Formula, Symmetry, Method, Calculated band gap [eV]
Rb2CaSe2, Ibam, HSE06 hybrid DFT, 3.10
Rb2KCdF6, P-1, HSE06 hybrid DFT, 0.54